Calculated properties

Crystal & Symmetry & System & Functional & Remark & Result \\
\hline
cubic Ca3PBr3 & Pm-3m & -0.5% uniaxial strain along [001] & r²SCAN & - & lowest ω_opt(Γ) (< 0 if imaginary) 43.76 cm^-1; average ε_∞ 4.466; static refractive index n(0) averaged over directions 2.113 \\
hexagonal Zn3S2Te & P63mc & - & Stillinger-Weber (force field) & - & G_Hill 36.90 GPa; Hill Young's modulus E_H 99.14 GPa; elastic modulus C11 188.3 GPa; elastic modulus C12 96.76 GPa; elastic modulus C13 68.97 GPa; elastic modulus C33 131.1 GPa \\
hexagonal Ru2Mo3N5 & P-6m2 & - & PBEsol & - & density of electronic states g(E) within roughly 0.2 eV on either side of the Fermi level 0.627 states/eV per atom \\
CuAu-ordered AlGaN2 & P-4m2 & - & PBEsol & - & lowest ω_opt(Γ) (< 0 if imaginary) 251.5 cm^-1; κ_l,avg (300 K) 131.3 W/mK; basal-plane (⊥ c) lattice thermal conductivity at room temperature 144.5 W/mK; average lattice thermal conductivity of the isotopically pure crystal at room temperature 140.0 W/mK \\
monoclinic Mg2Zn4SSe2Te3 & Pm & - & PBEsol0 & doubtful: it includes the strain energy of another functional's geometry & excess enthalpy over a mechanical mixture of Pm Zn6SSe2Te3 and Pm Mg6SSe2Te3 16.59 meV atom⁻¹ \\
orthorhombic Ta3P5 & Cmcm & - & HISS+SOC & - & mean atomic volume 18.4 Å³/atom \\
hexagonal RbZnSb & P63/mmc & - & PBEsol & - & ΔE_f -0.36 eV/atom \\
monoclinic LaFeCo2 & C2/m & - & HSE06 & - & density of electronic states g(E) within roughly 0.4 eV on either side of the Fermi level 0.552 states/eV per atom; spin polarization P close to the Fermi level -29.15 %; largest local spin magnetic moment μ_spin 3.152 μ_B \\
InGa5PAs5 & Pmm2 & - & LDA & - & mean atomic volume 22.6 Å³/atom \\
Si2CGe & P3m1 & +2.4% biaxial strain in the (0001) plane & r²SCAN & - & density of electronic states g(E) within roughly 0.2 eV on either side of the Fermi level 0.149 states/eV per atom; direction-averaged ω_p 1.901 eV; in-plane Drude plasma frequency 2.115 eV; free-carrier plasma energy in the c direction 1.376 eV; direction-averaged ρλ 56.01 10⁻¹⁶ Ω m²; ab-plane ρ × λ 46.67 10⁻¹⁶ Ω m² \\
tetragonal AgAuAl2 & P4mm & - & PBEsol & - & density of electronic states g(E) within roughly 0.4 eV on either side of the Fermi level 0.267 states/eV per atom; highest zone-center phonon frequency of the computed cell 317.2 cm^-1 \\
cubic WRhNi4 & F-43m & - & mBEEF & - & density of electronic states g(E) within roughly 0.2 eV on either side of the Fermi level 0.967 states/eV per atom \\